r2SCAN+rVV10 gives a surface Al atom (bonded to 5 O, and to N of the adsorbate; 1.9 Å below the adsorbate-free surface's top heavy atom) beside intact adsorbed HNMe2 on am-Al₂O₃ with a surface OH concentration of 7.2 per nm² (surface coverage 0.90 nm⁻²) (remark: one small patch, and a learned potential made the glass; the surface is metastable, as it has a lower form) a distance from Al to its nearest bonded O neighbour of 1.83 Å, a largest bonded Al–O distance of 2.15 Å and a d(Al–N_ads) of 2.06 Å.

DD-PBE0 on HSE06 geometries gives Hᵢ–Oᵢ in InGaZnO₄ (P2/m) (Ga and Zn ordered in rows, charge 0, spin 1/2, about C1 symmetry, nucleus: H with 1 O at 0.97 Å, part of the defect, 2.7 Å from the atom with the most spin) (remark: this charge is never the stable one) a ¹H Fermi contact coupling of -9.31 MHz, an electron–nuclear dipolar coupling A_dip of ¹H (A∥ = A_iso + 2A_dip) of 7.80 MHz and a net spin within the atom's Voronoi cell of 0.003 electrons.

PBEsol on rescaled r2SCAN geometries (VASP) predicts that sulfur occupying the carbon site at a fault with the (4,1) stacking sequence on the (0001) plane of SiC (P6₃mc) (4H, Zhdanov sequence towards the Si face, q = 0) (remark: not checked against measurements; the charge may not stay on the guest; a lower structure may be missing) has a segregation energy at the site closest to the fault plane (relative to the bulk hexagonal site, negative if bound) of -0.890 eV and a segregation energy at the most stable site near the fault (relative to the bulk hexagonal site, negative if bound) of -0.899 eV.

PBE0-D3(BJ)//ωB97X-D3(BJ) gives electron-impact dissociative attachment of IrFCl₃ gas forming IrCl₃ and F⁻ (remark: not checked against measurements) an E_th (thermochemical, 0 K) of -0.06 eV.

rev-vdW-DF2 predicts that the Ta(CH₃CH(CH₂)CH₃)Cl₄ surface species on the Al-terminated (110) facet of Al₃Ta (remark: this method missed its lab check) has a formation energy relative to Ta(s), CH₄(g), HCl(g) and H₂(g) of -2.53 eV.

HSE06 hybrid DFT predicts that Al_Si–Hᵢ in sinoite (Si₂N₂O) (charge +1, spin 1/2, about C1 symmetry, nucleus: O with 2 Si at 1.60 to 1.64 Å, 2.64 Å from the atom with the most spin) has an isotropic ¹⁷O hyperfine constant A_iso of -11.2 MHz, a ¹⁷O dipolar hyperfine coupling T (A∥ = a_iso + 2T) of -5.56 MHz, a ¹⁷O quadrupole coupling constant of -5.03 MHz, an electric field gradient asymmetry parameter of 0.27, a net spin within the atom's Voronoi cell of 0.029 electrons and a s-projected spin magnetization within the atom's PAW sphere of 0.002 electrons.

GGA-PBEsol gives diffusion of the Al_Ga-V_Ga complex in monoclinic Ga₂O₃ (path: the lowest for long-range travel along one line, charge -3) (remark: depends on the cell's size; a rival form or path lies close; not checked against measurements) a ΔV_m (> 0 if the migration barrier rises under compression) of 5.1 Å3, a ∂E_m/∂ε_biax in the (001) plane, tensile strain positive of -42 meV/% and a strain coefficient of the migration energy under uniaxial tension along [100] of 91 meV/%.

DFT-LDA gives wurtzite GaN doped with 50% Sc on the cation sites ((0001) film with ε_xx = ε_yy = +1% in the film plane, one Ga₂₄Sc₂₄N₄₈ SQS supercell, all dipoles reversed together via the layered hexagonal structure) a spontaneous polarisation along c, taken as half the switched charge of 89.1 μC/cm².

optB86b-vdW on r2SCAN geometries gives Ni migration by the vacancy mechanism in TaN (P-6m2) (on N's site, paired with a vacancy of N, rich limits set by the pure elements or spontaneous vacancies, ignoring other compounds) (remark: the same calculation in r2SCAN missed its lab check; may not be converged with the cell's size; diffusion in real samples may be far faster) an activation energy of diffusion with equilibrium vacancies, Ta-rich of 4.33 eV and an activation energy of diffusion with equilibrium vacancies, N-rich of 7.00 eV.

HSEsol gives Zn_Al–Hᵢ in 2H-AlN (charge-state-specific ground-state geometry) (remark: the pair may not be bound; not checked against measurements) a relaxation volume for q = -2, E_F at the VBM of 8.0 Å3, a relaxation volume in charge state -2 with the Fermi level at the conduction band minimum of -5.6 Å3, a gradient of formation energy against tensile biaxial strain, (001) plane, charge -2, p-type limit (E_F at VBM) of -324 meV/%, a dE_f/dε for uniaxial stress ∥ [100] (ε > 0 in tension, q = -2, E_F = E_VBM, min. over orientations) of -116 meV/% and a maximum strain derivative of the defect formation energy over orientations, uniaxial tension along [100], charge state -2, Fermi level at the VBM of -113 meV/%.

transition-state theory on HSE06-D3(BJ)//r2SCAN+rVV10 predicts that the reaction Sn (second layer) + Si (top layer) → Sn (top layer) + Si (second layer) (direct exchange between the top two layers; the two bonded atoms swap places directly, with no adatom or vacancy to help) on 2×1-reconstructed clean Si(001) surface at −3.0% biaxial in-plane strain (A = 2.22 nm² per surface cell) (remark: not checked against measurements) has a log10 k (k in s⁻¹) at 400 °C of 5.4, a log10 k (k in s⁻¹) at 600 °C of 7.2, a log10 k (k in s⁻¹) at 800 °C of 8.3 and a log10 k (k in s⁻¹) at 1000 °C of 9.1.

DD-r2SCAN predicts that Auᵢ in α-GaN (spin magnetic moments of 0 and 1 μB in charge states +1 and 0, respectively, metastable in charge state +1) (remark: such values missed their lab check) has a Franck–Condon shift d_FC in charge state +1, from the geometry of charge state 0 of 0.91 eV.

B2GP-PLYP-D3(BJ)//ωB97X-D3(BJ) predicts that electron attachment to an isolated TiCl(OH)₃ molecule with dissociation into neutral TiCl(OH)₂ and the OH⁻ anion (remark: not checked against measurements) has an E_th (thermochemical, 0 K) of 2.75 eV.

r2SCAN+rVV10 predicts that an unsupported 8-cation-layer slab model of the (011̄2) surface of α-Al₂O₃ (corundum, R3̄c) (indexed on a 4.8 × 4.8 × 13.0 Å cell, 2×2 cell, bare, doped with 1 Y for Al per 97 Å² cell, dopants in the second cation layer) (remark: this method missed its lab check) has an energy of segregation from the film centre (negative if exothermic) of -0.715 eV per Y.

ωB97M-V/SMD//B3LYP-D4 predicts that aqueous Al-Sb scission with HCl as the etching species (Al(OH)₂(H₂O)-SbH₂ cluster for AlSb) (3 more waters included explicitly, 1 mol dm⁻³ etchant with its components already associated, metal first takes up the new ligand) (remark: this method missed its lab check; the metal has fewer neighbors than in many solids, so may react far more easily than its film; the metal may hold too few waters; ωB97M-V's barriers on metals are below measured ones) has a ΔG‡ component at 25 °C from the electronic energy in vacuum of 114.0 kJ mol⁻¹, an implicit solvation contribution to the free energy barrier at 25 °C of -87.6 kJ mol⁻¹, a ZPE contribution to ΔG‡ at 25 °C of 0.0 kJ mol⁻¹, a ΔH‡_thermal (25 °C, excl. ZPE) of -4.8 kJ mol⁻¹ and a −TΔ‡S (25 °C) of 10.5 kJ mol⁻¹.

PBEsol + non-self-consistent spin-orbit coupling on rescaled r2SCAN geometries predicts that an isolated 0.7 nm thick (110) slab of Ta (Im3̄m) (3-atomic-layer film with current flowing along [11̄1̄] at 300 K) (remark: not checked against measurements) has a width-normalized ballistic conductance of 12.6 G₀/nm, a ballistic conductance per unit area of 1.40 ×10¹⁵ S/m², a ballistic G/A as a fraction of the bulk value of 0.773 and a fraction of bulk conductivity at the same constant scattering time of 0.657.

r2SCAN+rVV10 predicts that the reaction Zn* + GeCl4(g) → [1 Ge in Zn's place, with 2 Cl adsorbed]* + ZnCl2(g) at a top Zn atom (originally bonded to 3 O) on ZnO(101̄0) (wurtzite, P6_3mc, bare surface) (surface area of 1.34 nm² per cell) (remark: not checked against measurements) has a calculated reaction energy of the conversion reaction of -1.72 eV.

harmonic transition-state theory on rev-vdW-DF2 gives *CH₃N(CH₂)CH₃ → *CH₃N(CH)CH₃ + *H over Ir(111) (remark: this method missed its lab check on barriers) a lg(k_fwd/s⁻¹) at 200 °C of 9.8, a lg(k_fwd/s⁻¹) at 300 °C of 10.4, a lg(k_fwd/s⁻¹) at 400 °C of 10.8 and a lg(k_rev/s⁻¹) at 300 °C, site-normalised, unit coverages of 6.8.

PBEsol (partly with r2SCAN force constants) + T-matrix and Boltzmann transport predicts that S on O's site in wurtzite BeO (P63mc) (neutral, 1e20 defects/cm³, averaged over directions) (remark: the same calculation in r2SCAN missed its lab check) has a lattice thermal conductivity at 300 K with a boundary scattering length of 20 nm of 46.2 W/(m K), a lattice thermal conductivity at 300 K with a boundary scattering length of 100 nm of 104 W/(m K) and a lattice thermal conductivity at 300 K with a boundary scattering length of 1000 nm of 173 W/(m K).

DFT-LDA predicts that Pca2₁ Hf₀.₅Zr₀.₅O₂ with 6.25% Gd on cation sites, compensated by vacancies on 1.56% of O sites (ε = +2% (biaxial), (111) film, Hf₁₅Zr₁₅Gd₂O₆₃ SQS supercell, uniform P reversal along the tetragonal-mediated path) (remark: not checked against measurements; the tetragonal structure is distorted) has a polarization switching barrier of 32.7 meV per formula unit, an energy of the polarization-reversed state with respect to the starting state, for a fixed dopant arrangement of 12.9 meV per formula unit and a spontaneous polarisation along c, taken as half the switched charge of 46.0 μC/cm².

CCSD(T)//PBE0-D3(BJ) predicts that the gas-phase reaction AlH3(NEtMe2) → AlH3 + NEtMe2 has a bond strength as the dissociation enthalpy at T = 298 K of 135.3 kJ mol⁻¹.

r2SCAN meta-GGA gives fluorine incorporated in place of oxygen in an amorphous oxide of In, Ga and Zn in the atomic ratio 1:2:1 (mean over sites, E_F = E_c, versus ½F₂ and ½O₂) (remark: a learned potential made the glass; not checked against measurements; some of its traps are shallow in r2SCAN, and may ionise in a larger cell) a formation energy of the defect in the -1 charge state of 0.46 eV.

rev-vdW-DF2//r2SCAN+rVV10 predicts that the etch step (*O)3Si(SH) + H2O(g) → (*O)3Si(OH) + H2S(g) (H2O replacing SH) on hydroxylated α-cristobalite SiO₂(101) (4.9 OH/nm², single silanols) (simulation cell of 1.63 nm²) (remark: not checked against measurements) has an E_ads of the reactant (negative if bound) of -0.70 eV, an energy of the separated products relative to the separated reactants of -0.44 eV, an adsorbed product complex energy with respect to the isolated reactants of -0.77 eV and an E_des of the gaseous product of 0.33 eV.

LDA on r2SCAN+rVV10 geometries gives a Pca2_1 HfO₂ (100) slab in vacuum (6 cation layers) (polar axis c, 1×2 cell, bare, doped with 2 N for O and 1 O vacancy per 51 Å² cell, dopants in the middle layers) (remark: not checked against measurements; the doped film is only metastable) a solution energy with NH₃ consumed and H₂O released of 3.244 eV per N and an absolute change on doping in the vacuum-level difference between the two faces of 0.13 eV.